Calculated properties

## (10-10)-oriented 4H-ZnSe surface, film thickness 10.4 Å
PET-OMat-S (machine-learned potential) results
surface energy σ: 0.4 J/m²
observed: ZnSe (F-43m): surface energy = 0.6 J/m² ((110) face, fracture energy, fracture experiments)

## CoNiCu [C2/m], (100) surface, 12.2 Å film
DFT-PBEsol results
surface energy σ: 2.6 J/m²

## (10-10)-oriented AlCu surface [R-3m], film thickness 5.6 Å
DFT-PBEsol results
remark: doubtful: it includes the strain energy of another functional's geometry
surface energy σ: 1.4 J/m²

## (110)-oriented SrMgScCd surface [P4mm], film thickness 10.4 Å
DFT (LDA) results
surface energy σ: 0.8 J/m²

## (11-20)-oriented AuGaTe2 surface [P3m1], film thickness 6.6 Å
PET-OMat-S (machine-learned potential) results
surface energy σ: 0.1 J/m²

## (010)-oriented PtNiGeSi surface [P2_1/m], film thickness 7.1 Å
PET-OMat-S (machine-learned potential) results
surface energy σ: 1.3 J/m²

## Zr4PtZn [C2/m], (100) surface, 5.4 Å film
PET-OMAD-S (machine-learned potential) results
surface energy σ: 2.1 J/m²

## (11-20)-oriented MgSnN2 surface [R3m], film thickness 3.4 Å
DFT-PBEsol results
surface energy σ: 1.2 J/m²

## (010)-oriented TaNbAl6 surface [C2/m], film thickness 7.7 Å
DFT-PBE results
surface energy σ: 2.0 J/m²

## (001)-oriented rock-salt ZrN surface, film thickness 20.4 Å
PET-OMAD-S (machine-learned potential) results
surface energy σ: 1.4 J/m²

## (010)-oriented FeNiSi2 surface [Pmn2_1], film thickness 10.6 Å
DFT (LDA) results
remark: doubtful: it includes the strain energy of another functional's geometry
surface energy σ: 3.4 J/m²

## rutile GeO2 [P42/mnm], (001) surface, 7.3 Å film
rSCAN results
remark: doubtful: it includes the strain energy of another functional's geometry
surface energy σ: 2.6 J/m²